DFT results

compound, case, method, remark, energy of reaction to the separated products [eV], "E_rxn, adsorbed final state, no desorption [eV]", product desorption energy [eV]
H-passivated Si(001) (2×1) in which the first atom's dimer partner is one Ga atom, "reaction H* + H* → H2(g) (recombinative desorption) at neighbouring atoms of two dimers in one row (Si-H and Si-H), no H on Ga, 2.36 nm² cell", HSE06-D3(BJ)//r2SCAN+rVV10, not checked against measurements, 2.30, 2.22, 0.07